DFT results

BaSr2ZrAl2O9 [P-3m1], ε_biax = +1% in the (0001) plane by r2SCAN -> lowest zone-center optical phonon frequency (negative if imaginary) 109.8 cm-1
LiYPtSi [F-43m] by r2SCAN -> lowest zone-center optical phonon frequency (negative if imaginary) 133.1 cm-1
Rh2In3 [P-3m1], -1.6% strain applied along the [0001] axis by HSE06 -> lowest zone-center optical phonon frequency (negative if imaginary) 104.9 cm-1
Na2ZnO2 [R-3m] by SevenNet-0 (machine-learned potential) (remark: doubtful: it relaxed to a cell whose proportions differ from the given one's by over 8%) -> lowest zone-center optical phonon frequency (negative if imaginary) 80.97 cm-1
Ba2PtSe [R-3m] by PET-MAD-S 1.6+D3(BJ) (machine-learned potential) -> lowest zone-center optical phonon frequency (negative if imaginary) 64.91 cm-1
YSc2InN [P4/mmm] by r2SCAN -> lowest zone-center optical phonon frequency (negative if imaginary) 112.5 cm-1
PtCoO2 delafossite, ε_biax = -1.2% in the (0001) plane by PBEsol -> lowest zone-center optical phonon frequency (negative if imaginary) 161.7 cm-1
Zn6Se5Te [P3m1] by r2SCAN -> lowest zone-center optical phonon frequency (negative if imaginary) 30.66 cm-1, average κ_L at room temperature 11.48 W/m·K, lattice thermal conductivity κ_⊥ (normal to c) at room temperature 12.79 W/m·K, orientation-averaged phonon thermal conductivity at room temperature for isotopically pure material 12.06 W/m·K
HgPbF6 [R-3] by PBEsol -> lowest zone-center optical phonon frequency (negative if imaginary) 74.56 cm-1
ScNaTe2 [P-3m1] by PBEsol -> lowest zone-center optical phonon frequency (negative if imaginary) 92.90 cm-1
NaLiBe2Sb2 [P-3m1], +2.4% uniaxial strain along [11-20] by AM05 -> lowest zone-center optical phonon frequency (negative if imaginary) 47.48 cm-1
TaFeCoPb [F-43m] by HSE06 -> lowest zone-center optical phonon frequency (negative if imaginary) 114.4 cm-1